DFT results

## STF-type SiGeO4 at 320 K and 2 bar, 5% Cl2 in N2, emptied to 0.02 bar
VASP (rev-vdW-DF2) results
working capacity: 0.293 mmol/g

## CFI polymorph of SiO2 under 0.7 bar at 310 K, 20% Xe/Kr feed, P_des = 0.02 bar
VASP (rev-vdW-DF2) results
working capacity: 0.264 mmol/g
share released: 78.9 %